Calculated properties

crystal & case & functional & remark & intrinsic activation barrier (referenced to the adsorbed reactants) [eV] & relative TS energy (separated reactants = 0) [eV] & reverse barrier [eV] & overall energy barrier (largest rise from any state to a later one) [eV] \\
\hline
a-SiO2 surface with OH coverage of 4.1 nm⁻² & etch step (*O)3SiF + H2S(g) → (*O)2SiF(SH) + *OH (H2S breaking the Si-O back bond), at the Si that starts bonded to F at 1.58, O at 1.60, O at 1.61 and O at 1.63 Å, whose 1.63 Å bond breaks, 1.45 nm² cell & HSE06-D3(BJ)//r2SCAN+rVV10 with a CCSD(T) cluster correction & r2SCAN+rVV10 missed its lab check on barriers; one patch of a glass that a learned potential made; one site of one small amorphous model; the reference surface relaxed to a lower form; the surface is metastable, as it has a lower form & 2.24 & 1.80 & 2.08 & 2.24 \\